First-principles data

We ran r²SCAN on interstitial P in wurtzite GaN [P63mc] (neutral, 1 unpaired electron) and found that its minimum principal value of the onsite force-constant tensor Φii of the phosphorus atom is 3.5 eV/Å², its intermediate principal on-site spring constant k_mid of phosphorus is 30.1 eV/Å² and its P self-force constant along the stiffest principal axis is 45.1 eV/Å².